| crystal | system | method | remark | ⁷¹Ga quadrupolar coupling constant C_Q [MHz] |
|---|---|---|---|---|
| non-crystalline InGaZnO$_4$ formed by cooling at 270 kelvin per picosecond | Ga atom (bonded to 5 O at 1.88 to 2.02 Å), melt-quench model no. 4, without defects | LAK on r2SCAN geometries | such values missed their lab check; a learned potential made the glass | -16.9 |